DFT results

RPBE//r2SCAN+rVV10 run on fluorinated α-Al2O3(0001), with 10.2 F per nm², reaction Al(SCH3)* + F* + CH3SH(g) → Al(SCH3)2* + HF(g) at a top Al atom (originally bonded to 3 F and 3 O), in a rebuilt form of the surface, 1.37 nm² cell (remark: not checked against measurements; the surface has many rebuilt forms, and lower ones may exist) finished: reaction energy of the ligand's uptake = 0.84 eV